Formula & Symmetry & System & Theory & Remark & E$_{surf}$ [J/m²] \\
\hline
K2CdTe2 & Ibam & (110) surface & r²SCAN+rVV10 & - & 0.3 \\
Pd$_{5}$HgSb & P4/mmm, #123 & (211) facet & DFT (r2SCAN) & - & 1.3 \\
CdAl$_{2}$Se$_{4}$ & Fd$\bar{3}$m, #227 & (110) facet & r²SCAN+rVV10 & may be polar & 0.6 \\
Sr$_{3}$La$_{4}$O$_{9}$ & R3, #146 & (01$\bar{1}$2) facet & DFT (r2SCAN) & - & 0.8 \\
YPt$_{7}$Sb$_{2}$ & I4/mmm, #139 & (001) facet & DFT (r2SCAN) & - & 1.0 \\
Fe$_{2}$Co$_{3}$Al & Cmmm, #65 & (010) facet & DFT (r2SCAN) & - & 2.4 \\
Ho2NiSi3 & Fmmm & (110) surface, no spin & DFT (r2SCAN) & - & 1.4 \\
CeAgZnAs$_{2}$ & P3m1, #156 & (10$\bar{1}$2) facet & r²SCAN+rVV10 & - & 0.8 \\